Crystal & Space group & System & Functional & Remark & Defect formation energy [eV] \\
\hline
magnesium gold antimonide MgAuSb & I$\bar{4}$m2, #119 & neutral gold vacancy ($\mathrm{V_{Au}}$), under -2% of biaxial strain in the (001) plane, 24-atom cell, from the pure elements & optB88-vdW & - & 0.26 \\
Hf$_{2}$GeSb & P6$_{3}$/mmc, #194 & neutral germanium vacancy ($\mathrm{V_{Ge}}$), 32-atom cell, from the pure elements & PET-OMat-S (machine-learned potential) & - & 3.21 \\
ordered Ga$_{0.5}$Al$_{0.5}$P$_{0.75}$As$_{0.25}$ & P1, #1 & neutral gallium on the phosphorus site ($\mathrm{Ga_{P}}$) (site 6 of 6), 32-atom cell, from the pure elements & MACE-MPA-0 (machine-learned potential) & - & 2.37 \\
ordered MoS$_{0.25}$Se$_{0.5}$Te$_{1.25}$ & P3m1, #156 & neutral molybdenum vacancy ($\mathrm{V_{Mo}}$) (site 1 of 4), 36-atom cell, from the pure elements & r²SCAN+rVV10 & - & 3.78 \\
ordered ZrIn$_{0.5}$Al$_{0.5}$ & P4/mmm, #123 & neutral zirconium vacancy ($\mathrm{V_{Zr}}$), 32-atom cell, from the pure elements & DFT-r2SCAN & - & 1.93 \\
manganese oxide MnO$_{2}$ & Pnnm, #58 & neutral oxygen vacancy ($\mathrm{V_{O}}$), 24-atom cell, O-rich & BEEF-vdW & doubtful: it includes the strain energy of another functional's geometry & 2.63 \\
manganese aluminum tin carbide Mn$_{4}$AlSnC$_{2}$ & P$\bar{6}$m2, #187 & neutral carbon vacancy ($\mathrm{V_{C}}$), 32-atom cell, from the pure elements & r²SCAN+rVV10 & not the ground state & 0.58 \\
ordered GeS$_{0.5}$Te$_{0.5}$ & Cc, #9 & neutral oxygen at an interstitial site ($\mathrm{O_{i}}$), 32-atom cell, from the pure elements & DFT-HSE06 & doubtful: it includes the strain energy of another functional's geometry & -0.64 \\